| compound | symmetry | case | theory | remark | result |
|---|---|---|---|---|---|
| cubic Nb<sub>3</sub>Co | Pm-3n, no. 223 | Rh substitutional on Co, site fraction 1/8 | LDA | - | density of states N(E) averaged over approximately E<sub>F</sub> ± 0.4 eV 1.058 states/eV per atom |
| Sc2GeSe4 | R3m | Br substituting for Se (site 1 of 4), 1 in 16 | LDA | doubtful: it includes the strain energy of another functional's geometry | energy of substitution -0.7 eV |
| V2MoSi | P42/mmc | neutral Si vacancy, 32-atom cell | r2SCAN | doubtful: the average over energy may be far from the value at the Fermi level itself, and can even change the other way | density of states N(E) averaged over approximately E<sub>F</sub> ± 0.4 eV 0.876 states/eV per atom |
| (10-10)-oriented rhombohedral Mg<sub>4</sub>NiAu<sub>2</sub> surface | R-3m, no. 166 | 5.2 Å thick film | HSE06 | - | calculated band gap E<sub>g</sub> 0.0 eV |
| monoclinic TiAu<sub>4</sub> | C2/m, no. 12 | Sb substitutional on Au, site fraction 1/24 | r2SCAN+SOC | doubtful: it includes the strain energy of another functional's geometry | energy of substitution 1.7 eV |
| trigonal NbS | P-3m1, no. 164 | Ag substitutional on Nb, site fraction 1/18 | PET-MAD-S 1.6 (machine-learned potential) | - | energy of substitution 1.7 eV |
| rhombohedral Ba<sub>2</sub>LaTaO<sub>6</sub> | R-3, no. 148 | Au substitutional on Ta, site fraction 1/4 | HSE06 | - | calculated maximum bandgap in the neighbourhood of the Fermi energy 3.479 eV; calculated E<sub>gap</sub> (HOMO-LUMO) 3.479 eV |
| tetragonal HfZr<sub>2</sub>Ag | P4/mmm, no. 123 | - | SevenNet-0 (machine-learned potential) | doubtful: it relaxed to a cell whose proportions differ from the given one's by over 8% | min. optical phonon freq. at Γ (imag. as negative) 75.25 cm⁻¹ |
| Mg4ZnNi3O8 | P-6m2 | - | HISS | - | magnetization M 0.4 μ_B/atom |
| InAl3As2Sb2 | P3m1 | (11-20) surface, 8.5 Å film | MS-B86bl | - | calculated band gap E<sub>g</sub> 1.3 eV |
| (100)-oriented orthorhombic La<sub>2</sub>YNi surface | Pnma, no. 62 | 10.4 Å thick film | r2SCAN | - | calculated band gap E<sub>g</sub> 0.0 eV |
| triclinic Cd<sub>3</sub>Hg<sub>2</sub>Se<sub>4</sub>Te | P1, no. 1 | Cu substitutional on Hg (next to 2 Se and 2 Te), site fraction 1/6 | PBEsol | doubtful | net μ<sub>spin</sub> per cell 0.214 Bohr magnetons; maximum atom-resolved spin moment 0.041 Bohr magnetons |
| tetragonal Fe<sub>2</sub>ZnAl | I-4m2, no. 119 | - | r2SCAN | - | magnetization M 1.2 μ_B/atom |
| rhombohedral Sn<sub>2</sub>PtS<sub>6</sub> | R-3, no. 148 | 2D sheet, thickness 1 layer | r2SCAN+rVV10 | - | VBM depth below vacuum 7.0 eV |
| ikunolite (Bi<sub>4</sub>S<sub>3</sub>) | R-3m, no. 166 | neutral Bi vacancy (6-fold site), 28-atom host supercell, Bi-rich regime | rVV10 | - | defect formation enthalpy ΔH<sub>f</sub> 1.2 eV |
| TlOCl | - | I substitutional on Cl in a sheet, site fraction 1/8 | HSE06 | doubtful | electron affinity 5.8 eV |